Simulation summary

r2SCAN+rVV10 gives L11 PtCu (space group R-3m) a mass density of 15.96 g cm⁻³, an energy relative to competing phases of -23 meV per atom, a cohesive energy of 5.30 eV atom⁻¹ and a Fermi-level density of states of 0.38 per eV per atom. In experiments on PtCu (hongshiite, R-3m), the density is 15.75 g/cm³.